First-principles data

crystal & space group & system & functional & result \\
\hline
LiGeSi & R3m & (11-20) surface, 5.8 Å film & RPBE+D3 & work function φ 3.88 eV \\
Ru & Fm-3m & (001) surface, 7.5 Å film & r2SCAN & electronic density of states near the Fermi level (within about 0.2 eV) 1.326 states/eV per atom \\